First-principles data

Formula, System, Method, Remark, Electromechanical coupling factor kt² [%]
wurtzite-structure AlN containing 8.33 at.% beryllium and 8.33 at.% hafnium relative to total cations, "σ = 0, single SQS configuration, Al40Be4Hf4N48", hybrid DFT (HSE06), the same calculation in r2SCAN+rVV10 missed its lab check, 6.5
"GaN (wurtzite), Yb content 4.17% of cation sites", "σ = 0, single SQS configuration, Ga46Yb2N48", DFT (LDA), not checked against measurements, 2.2
wurtzite Al0.67Sc0.33N with Y on 16.7% of the cation sites, "(0001) film at -1% biaxial strain, one quasi-random Al24Sc16Y8N48 cell", DFT (r2SCAN), the same calculation in r2SCAN+rVV10 missed its lab check, 20.8
"GaN (wurtzite), In content 16.7% of cation sites", "film orientation (0001), -1% biaxial strain, Ga40In8N48 simulation cell, one quasi-random structure", DFT (LDA), not checked against measurements, 1.6
wurtzite-structure GaN containing 16.7 at.% zinc and 16.7 at.% zirconium relative to total cations, "film orientation (0001), -2% biaxial strain, Ga32Zn8Zr8N48 simulation cell, one quasi-random structure", r2SCAN+rVV10, not checked against measurements, 3.9
wurtzite-structure Al0.75Sc0.25N containing 8.33 at.% zinc and 8.33 at.% silicon relative to total cations, "σ = 0, single SQS configuration, Al28Sc12Si4Zn4N48", r2SCAN+rVV10, this method missed its lab check, 13.6
"GaN (wurtzite), Sc content 41.7% of cation sites", "film orientation (0001), +1% biaxial strain, Ga28Sc20N48 simulation cell, one quasi-random structure", DFT (r2SCAN), not checked against measurements, 18.2
wurtzite-structure AlN containing 12.5 at.% strontium and 12.5 at.% germanium relative to total cations, "σ = 0, single SQS configuration, Al36Sr6Ge6N48", DFT (r2SCAN), the same calculation in r2SCAN+rVV10 missed its lab check, 4.1
"Ga0.75Sc0.25N (wurtzite), In content 16.7% of cation sites", "σ = 0, single SQS configuration, Ga28Sc12In8N48", r2SCAN+rVV10, not checked against measurements, 7.5
wurtzite Al0.75Sc0.25N with zirconium substituted on 6.25% of cation sites and a compensating cation-vacancy concentration of 2.08% of cation sites, "film orientation (0001), +3% biaxial strain, Al32Sc12Zr3N48 simulation cell, one quasi-random structure", DFT (r2SCAN), the same calculation in r2SCAN+rVV10 missed its lab check; linear only in small fields; functionals disagree widely, 37.6
"GaN (wurtzite), In content 33.3% of cation sites", "film orientation (0001), 0% biaxial strain, Ga32In16N48 simulation cell, one quasi-random structure", DFT (PBEsol), not checked against measurements, 2.3
"GaN (wurtzite), La content 33.3% of cation sites", "σ = 0, single SQS configuration, Ga32La16N48", DFT (PBEsol), not checked against measurements, 3.4
"AlN (wurtzite), Lu content 16.7% of cation sites", "film orientation (0001), +3% biaxial strain, Al40Lu8N48 simulation cell, one quasi-random structure", r2SCAN+rVV10, this method missed its lab check, 21.4
wurtzite-type GaN doped with beryllium on 8.33% of the cation sites and oxygen on 8.33% of the anion sites, "σ = 0, single SQS configuration, Ga44Be4N44O4", DFT (r2SCAN), not checked against measurements, 2.4
wurtzite AlN with Er on 41.7% of the cation sites, "stress-free, one quasi-random Al28Er20N48 cell", DFT (PBEsol), the same calculation in r2SCAN+rVV10 missed its lab check, 19.0
wurtzite polymorph of ZnO, variable-cell relaxation to zero stress, r2SCAN+rVV10, not checked against measurements, 8.6